r2SCAN+rVV10 with HSE06 band edges run on orthorhombic silicon diselenide, V_Se center, growth conditions most conducive to defect formation finished: formation energy with Fermi level at valence band top (charge 0) = 1.37 eV, formation energy with Fermi level at valence band top (charge -1) = 4.01 eV, formation energy with Fermi level at valence band top (charge -2) = 7.22 eV
r2SCAN+rVV10 with HSE06 band edges run on Sr2MgAs2 (Cmc21), C on As's site, site 4a at 0 0.17 0.73 finished: transition level above valence band (0/-1) = 0.76 eV, transition level below conduction band (0/-1) = 1.09 eV
HSE run on Mn2Sc2O7 (Fd-3m), (110) surface, ending in half a plane of O over half a plane of MnSc, half a plane of O and MnScO3, from the bulk band edges finished: ionization energy = 7.50 eV
r2SCAN with HSE06 band edges run on Al4C2SeS (I-4), V_Se center (remark: further charges may be stable) finished: emission width at 300 K (hole capture at charge +1) = 0.46 eV
HSE run on ZnCa2AsN (P2_1/m), (100) slab, top layer CaN, then Ca, from the bulk band edges finished: ionization energy = 2.64 eV
HSE run on YOF (P21/c), C on O's site (remark: further charges may be stable) finished: transition level above valence band (+4/+2) = 2.44 eV, transition level below conduction band (+4/+2) = 4.22 eV, transition level above valence band (+2/+1) = 2.85 eV, transition level below conduction band (+2/+1) = 3.81 eV, transition level above valence band (+1/0) = 3.23 eV, transition level below conduction band (+1/0) = 3.43 eV
r²SCAN run on TlGd (P4/mmm), (101) slab, top layer TlGd, then TlGd finished: work function = 3.64 eV
r²SCAN run on SnInAu2 (Pmmn), (001) slab, top layer In, then 2 Au finished: work function = 4.14 eV
HSE run on Janus SnSeS (P3m1), Sn vacancy finished: transition level above valence band (+4/+2) = 0.23 eV, transition level below conduction band (+4/+2) = 1.39 eV, transition level above valence band (+2/+1) = 0.60 eV, transition level below conduction band (+2/+1) = 1.03 eV, transition level above valence band (+1/0) = 0.70 eV, transition level below conduction band (+1/0) = 0.92 eV
r2SCAN with HSE06 band edges run on ZnSeO3 (zinc selenite) (Pnma), C_O center, position 8d, fractional coordinates 0.19, 0.08, 0.37, growth limit with the lowest E_form for this defect (remark: further charges may be stable) finished: formation energy with Fermi level in mid gap = 7.04 eV
HSE run on Zn2BaO3 (Immm), Al_Zn center finished: transition level above valence band (+1/0) = 3.15 eV, transition level below conduction band (+1/0) = 0.00 eV
r²SCAN run on SnFeZnO4 (Imma) finished: states at Fermi level with spin-orbit coupling = 0.18 per eV per atom
r2SCAN with HSE06 band edges run on Rh2Ti2SbAs (Pm), S_As center, 1b position, fractional coordinates 0.12, 0.5, 0.87, optimal growth conditions for forming the defect finished: formation energy with Fermi level in mid gap = 1.51 eV
r2SCAN+rVV10 with HSE06 band edges run on Ba2SiSe4 (P2_1/m), La_Ba center, crystallographic site 2e at (0.21, 0.25, 0.04), synthesis conditions most favoring the defect (remark: further charges may be stable) finished: formation energy with Fermi level at valence band top (charge +1) = -1.32 eV, formation energy with Fermi level at valence band top (charge -1) = 3.84 eV
r2SCAN with HSE06 band edges run on In5Bi3S12 (C2/m), S_In center, at (0, 0, 0), Wyckoff 2a finished: unpaired electrons (charge +1) = 0.00, unpaired electrons (charge 0) = 1, unpaired electrons (charge -1) = 0.00
HSE run on beta-chromium arsenate, (010) slab, top layer a half-occupied layer of Cr, then O, from the bulk band edges finished: ionization energy = 7.10 eV